Computed values

According to DFT (r2SCAN), iron monoantimonide (FeSb) [P6_3/mmc] (nonmagnetic calculation) has a calculated band gap of 0.0 eV.
According to MACE-MPA-0 (machine-learned potential), BIn3As4 [Amm2] has a volume of 25 Å³ per atom.